Formula  Symmetry  Method  E_form [eV/atom]
KHgAuC3N3  C2/m  r2SCAN+rVV10  0.10
PdMgTe  F-43m  r2SCAN+rVV10  -0.73
AgRbCsF6  I-4m2  r2SCANh  -1.99
IrOs3CeB4  P2  PBE  -0.45
ULuF8  P-42m  r2SCAN+U  -3.96
Al3Fe3Mn4V  Cmcm  r²SCAN  -0.16
NiLa2As2  P6_3/mmc  r²SCAN  -1.42
HfPbO3  Pnma  r2SCAN+rVV10  -2.75